Experiment gives CdS (F-43m) a band gap of 2.4 eV (sphalerite).
Task: estimate the HSE06 hybrid DFT result for zinc-blende cadmium sulfide.
Answer: calculated band-gap energy 2.19 eV

Q: What does HSE06 hybrid DFT give for SrAg2GeS2Se2 (C2)?
A: The calculated band-gap energy is 1.15 eV.

Task: estimate the HSE06 hybrid DFT result for MgCd2Zn2O5 (Cm, No. 8).
Answer: calculated band-gap energy 1.94 eV

Q: What does evGW0@r2SCAN give for SnC2N2Se2 (P-1, No. 2)?
A: The calculated band-gap energy is 3.62 eV.

Task: estimate the r2SCAN meta-GGA result for Ba3SrGe2O6 (P-3m1, No. 164).
Answer: calculated band-gap energy 2.63 eV

Task: estimate the MN12-SX result for ordered AlP0.8Sb0.2 (R3m, No. 160).
Answer: calculated band-gap energy 0.58 eV

Q: What does HSE06 hybrid DFT give for CoGeF4 (C2/c) (at 3 GPa)?
A: The calculated band-gap energy is 4.54 eV.

Q: What does r2SCAN0 give for Sr3Ga3Si2SbO14 (P321, No. 150)?
A: The calculated band-gap energy is 6.59 eV.